Simulation summary

| Compound | Case | Functional | Remark | Isotropic ¹⁷⁷Hf hyperfine coupling a [MHz] | Axial ¹⁷⁷Hf hyperfine coupling b (A∥ = a + 2b) [MHz] |
|---|---|---|---|---|---|
| m-HfO2 | complex formed by a N-on-O substitution and a C-on-O substitution, charge +2, spin 1/2, on the O site with 3 Hf at a mean 2.08 Å and the O site with 3 Hf at a mean 2.08 Å, about C1 symmetry, nucleus: Hf with 6 O at 2.03 to 2.21 Å and 1 N at 2.37 Å, 3.5 Å from the atom with the most spin | DD-PBE0 on HSE06 geometries | hardly checked against measurements for such a metal; the orbital term is left out, and may be large; the isotropic part lacks core polarization | 6.94 | 1.55 |